DFT results

r²SCAN run on tetragonal BaTiO3, In-for-Ti substitution (remark: the perfect host is probably unstable at 0 K) finished: unpaired electron number in the q = +1 state = 0.0, unpaired electron number in the q = 0 state = 1, unpaired electron number in the q = -1 state = 0.0
r2SCAN+rVV10 run on Mg3CdTe4 (P-43m), Cl on Te's site, an ordered alloy finished: unpaired electron number in the q = +1 state = 0.0, unpaired electron number in the q = 0 state = 1, unpaired electron number in the q = -1 state = 0.0
r2SCAN+rVV10 run on monoclinic As2Se3 (P21/c), Sc on As's site, on the 4e site with 3 Se neighbours at a mean 2.42 Å finished: unpaired electron number in the q = +2 state = 0.0, unpaired electron number in the q = 0 state = 0.0, unpaired electron number in the q = -1 state = 1, m_loc(Sc), q = -1, PAW-sphere projection = 0.03 μB
r2SCAN+rVV10 run on wurtzite CdSe (P6_3mc), Mn-for-Cd substitution finished: unpaired electron number in the q = 0 state = 5, m_loc(Mn), q = 0, PAW-sphere projection = 4.37 μB
r²SCAN run on zinc-blende ZnSe (F-43m), Re on Zn's site (remark: the spin is unsure) finished: unpaired electron number in the q = +3 state = 2, unpaired electron number in the q = +2 state = 1, unpaired electron number in the q = +1 state = 0.0, m_loc(Re), q = +3, PAW-sphere projection = 1.38 μB, m_loc(Re), q = +2, PAW-sphere projection = 0.74 μB
r²SCAN run on ferroelectric LiNbO3, Pd-for-Li substitution (remark: the spin is unsure) finished: unpaired electron number in the q = +3 state = 0.0, unpaired electron number in the q = +1 state = 2, unpaired electron number in the q = -1 state = 0.0, m_loc(Pd), q = +1, PAW-sphere projection = 1.30 μB
r²SCAN run on LiNbO3-type LiTaO3, Pt-for-Ta substitution (remark: the spin is unsure) finished: unpaired electron number in the q = +3 state = 2, unpaired electron number in the q = +2 state = 3, unpaired electron number in the q = +1 state = 2, unpaired electron number in the q = 0 state = 1, unpaired electron number in the q = -1 state = 0.0, unpaired electron number in the q = -2 state = 1
r²SCAN run on baddeleyite-type HfO2, As-for-O substitution, at the 4e position, surrounded by 3 hafnium and 1 oxygen atoms averaging 2.19 Å away finished: unpaired electron number in the q = +7 state = 0.0
r2SCAN+rVV10 run on MgZnSe2 (P-4m2), Sr on Mg's site, an ordered alloy finished: unpaired electron number in the q = +1 state = 1, unpaired electron number in the q = 0 state = 0.0
r²SCAN run on MgZn3Se4 (P-43m), C on Se's site, an ordered alloy (remark: the spin is unsure) finished: unpaired electron number in the q = +3 state = 1, unpaired electron number in the q = +1 state = 1, unpaired electron number in the q = 0 state = 2, unpaired electron number in the q = -1 state = 1, unpaired electron number in the q = -2 state = 0.0, m_loc(C), q = +3, PAW-sphere projection = 0.41 μB
r²SCAN run on α-Ga2O3 (R-3c), K on Ga's site finished: unpaired electron number in the q = -1 state = 1, unpaired electron number in the q = -2 state = 0.0
r²SCAN run on Al7BN8 (Cm), Li on Al's site, an ordered alloy, on the 4b site with 4 N neighbours at a mean 1.90 Å (remark: a lower state may be missing) finished: unpaired electron number in the q = +4 state = 0.0, unpaired electron number in the q = -1 state = 1, unpaired electron number in the q = -2 state = 0.0